Q: What does RPBE//r2SCAN+rVV10 give for the removal of one surface atom as HfCl4(g) on reorganized form of the bare monoclinic HfO2 (001) facet after HCl adsorption to a coverage of 8.5 nm⁻² (periodic surface cell, 1.05 nm² in area) (remark: not checked against measurements; a rebuilt layer, which a real surface needn't reach; an upper bound)?
A: The energy of removal at the most favourable site found, using surface ligands where any are needed is -0.95 eV.

Q: What does HSE06//r2SCAN+rVV10 give for the removal of one surface atom as H2O(g) on otherwise bare amorphous InGaZnO4 slab carrying 7.7 adsorbed HBr per nm² (periodic surface cell, 1.16 nm² in area) (remark: not checked against measurements; a rebuilt layer, which a real surface needn't reach; an upper bound; one patch of a glass that a learned potential made)?
A: The energy of removal at the most favourable site found, using surface ligands where any are needed is 1.51 eV.

Q: What does rev-vdW-DF2//r2SCAN+rVV10 give for the removal of one surface atom as SiI4(g) on H-terminated Si(111) surface, one H atop each top Si atom, after I substitution of 5.2 H nm⁻² (periodic surface cell, 1.15 nm² in area) (remark: not checked against measurements; an upper bound)?
A: The energy of removal at the most favourable site found, using surface ligands where any are needed is 6.64 eV.

Task: estimate the rev-vdW-DF2//r2SCAN+rVV10 result for the removal of one surface atom as Cu(g) on initially bare Cu(110), after adsorbing 2.8 S per nm² (0.72 nm² cell) (remark: not checked against measurements; an upper bound).
Answer: energy of removal at the most favourable site found, using surface ligands where any are needed 3.92 eV

Q: What does RPBE//r2SCAN+rVV10 give for the removal of one surface atom as GeO(g) on Si0.5Ge0.5(100)-(2×1), with one Cl on each dimer atom, after adsorbing 0.8 O per nm² (1.23 nm² cell) (remark: not checked against measurements; a rebuilt layer, which a real surface needn't reach; an upper bound; one random arrangement of the alloy)?
A: The energy of removal at the most favourable site found, using surface ligands where any are needed is 4.11 eV.